Calculated properties

With GGA-PBEsol, we obtain for SrZn2Si2 in Imm2 a formation energy per atom of -0.28 eV per atom.